Nd<sub>3</sub>As<sub>2</sub>Se(1 0 5) surface [Immm] by DFT (r2SCAN) -> surface energy per unit area 0.8 J/m2
In<sub>2</sub>SbSe [P4/mmm] by DFT (PBEsol) -> resistivity of a square wire of width 8 nm at 300 K 29.1 uOhm cm
IrIn<sub>2</sub> [Fddd] by DFT (r2SCAN) -> bulk modulus K 123 GPa
HgCd4Te5 [I-4] by hybrid DFT (HSE06) -> magnetic moment per atom 0.0 μB per atom